{"formula": "amorphous In-Zn-O with In:Zn = 1:3", "case": "O atom (bonded to 4 Zn; 2.60 Å from the defect) at an O vacancy holding one H (charge -1; as H on metal; the missing O was bonded to 1 In and 3 Zn; nearest metals Zn at 1.9 Å, Zn at 2.0 Å, Zn at 2.1 Å, In at 2.1 Å and Zn at 3.0 Å)", "xc": "r2SCAN", "remark": "such values missed their lab check; a learned potential made the glass; it may ionize in a larger cell; metals trap two of the electrons, and in HSE06 such forms are almost never as stable as charge +1; the sign means little, as η is near 1", "quadrupole coupling C_Q of ¹⁷O [MHz]": 1.85, "field-gradient asymmetry η": 0.98}